crystal  symmetry  functional  remark  ΔE_mix vs. P-62m AgZn5 and P-62m AgMg5 [meV/atom]
AgMg4Zn  Cmmm, orthorhombic  r2SCAN meta-GGA  doubtful: the cell and its end members may not have kept one structure  -30.87